HfWC [P3m1], (11-20) surface, 7.7 Å film by GGA-PBE (remark: doubtful: it includes the strain energy of another functional's geometry) → surface energy 2.93 J/m2